Computed values

## deposition reaction RuO4 + 4 H2 → Ru + 4 H2O (solid Ru, all other species gaseous)
r2SCAN+rVV10//rev-vdW-DF2 results
remark: this method missed its lab check, putting depositions too far uphill
electronic energy change of the reaction, ΔE: -7.19 eV
reaction free energy ΔG(T = 200 °C, pi = 1 bar for each gas): -6.22 eV
reaction free energy ΔG(T = 300 °C, pi = 1 bar for each gas): -6.18 eV
reaction free energy ΔG(T = 400 °C, pi = 1 bar for each gas): -6.12 eV

## reaction MoHCp(CO)3(g) → Mo(s) + 1/2 C2H4(g) + 2 C2H2(g) + 3 CO(g)
rev-vdW-DF2 results
remark: this method missed its lab check, putting depositions too far uphill
electronic energy change of the reaction, ΔE: 7.06 eV
reaction free energy ΔG(T = 200 °C, pi = 1 bar for each gas): 3.43 eV
reaction free energy ΔG(T = 300 °C, pi = 1 bar for each gas): 2.74 eV
reaction free energy ΔG(T = 400 °C, pi = 1 bar for each gas): 2.05 eV